Within HSE06 hybrid DFT, Zn on Si's site in 3C-SiC (space group F-43m) (3C polytype, charge 0, spin 1, about C3v symmetry, nucleus: C with 3 Si at 1.85 to 1.87 Å and 1 Zn at 2.09 Å, with the most spin, mean of 3 alike) is found to have an A(¹³C) principal value (smallest in magnitude) of 1.47 MHz, a middle principal component of the carbon-13 HFC tensor (ordered by magnitude) of 4.14 MHz, a ¹³C hyperfine tensor eigenvalue with the largest absolute value of 57.9 MHz and a core-polarization contribution to the ¹³C isotropic hyperfine coupling constant of -22.5 MHz.